DFT results

With PET-OMat-S (machine-learned potential), we obtain for ReMnAl2Si2 [P-4m2] (remark: not the ground state) a K0 of 141 GPa.